First-principles data

1. boron interstitial at the Σ5 (210)[001] symmetric tilt GB in RuAl (CsCl structure type), solute coverage of one atom per 1.19 nm²: RPBE (remark: not checked against measurements) segregation energy at the most stable site, relative to an interstitial site in bulk RuAl (negative = favourable) -1.15 eV